Calculations on La2B4O9 (P-1) with derived from the RPA on formation and cohesion (on r²SCAN's orbitals) yield a random-phase approximation (RPA) formation energy E$_f$ normalized per O atom of -5.18 eV.
Calculations on pyrochlore Pt$_2$Tl$_2$O$_7$ with derived from the RPA on formation and cohesion (on r²SCAN's orbitals) yield a random-phase approximation (RPA) formation energy E$_f$ normalized per O atom of -1.25 eV.
Calculations on Nb$_2$AgLaO$_7$ (P4/mmm) with derived from the RPA on formation and cohesion (on r²SCAN's orbitals) yield a random-phase approximation (RPA) formation energy E$_f$ normalized per O atom of -4.17 eV.
With derived from the RPA on formation and cohesion (on r²SCAN's orbitals), we obtain for beta-HfB$_2$O$_5$ a random-phase approximation (RPA) formation energy E$_f$ normalized per O atom of -4.89 eV.